Simulation summary

At the r2SCAN+rVV10 level, C30H32N6NiO4P2S4 (space group P-1) shows an avg. Bader vol. (S) of 30.8 Å³.

According to r2SCAN+rVV10, IrNb₉S₂₀ (space group P1̄) has an avg. Bader vol. (Ir) of 15.3 Å³, an avg. Bader vol. (Nb) of 12.2 Å³ and an avg. Bader vol. (S) of 23.2 Å³.

According to r2SCAN+rVV10, RbInAl₂Br₈ (space group R3̄) has an avg. Bader vol. (Rb) of 30.8 Å³, an avg. Bader vol. (In) of 32.7 Å³, an avg. Bader vol. (Al) of 5.3 Å³ and an avg. Bader vol. (Br) of 41.5 Å³.

At the r2SCAN+rVV10 level, KNpS₃ (space group Pm3̄m) shows an avg. Bader vol. (K) of 22.8 Å³, an avg. Bader vol. (Np) of 17.9 Å³ and an avg. Bader vol. (S) of 32.0 Å³.

According to DFT-r2SCAN, KSn(SO₄)F (space group P1̄) has an avg. Bader vol. (K) of 19.6 Å³, an avg. Bader vol. (Sn) of 24.4 Å³, an avg. Bader vol. (S) of 3.6 Å³, an avg. Bader vol. (O) of 17.1 Å³ and an avg. Bader vol. (F) of 15.9 Å³.

According to r2SCAN+rVV10, MgAl₂Se₄ (space group R3̄m) has an avg. Bader vol. (Mg) of 5.8 Å³, an avg. Bader vol. (Al) of 6.6 Å³ and an avg. Bader vol. (Se) of 37.2 Å³.

At the DFT-r2SCAN level, CsCaCuH₄ (space group P2₁/m) shows an avg. Bader vol. (Cs) of 38.1 Å³, an avg. Bader vol. (Ca) of 14.1 Å³, an avg. Bader vol. (Cu) of 16.8 Å³ and an avg. Bader vol. (H) of 11.4 Å³.

According to r2SCAN+U, NiAlAtO₆ (space group P4₂nm) has an avg. Bader vol. (Ni) of 8.3 Å³, an avg. Bader vol. (Al) of 3.3 Å³, an avg. Bader vol. (At) of 11.5 Å³ and an avg. Bader vol. (O) of 12.3 Å³.